Simulation summary

monoclinic C12H16O2 (P2_1/c); r2SCAN+rVV10; computed min. direct gap 3.79 eV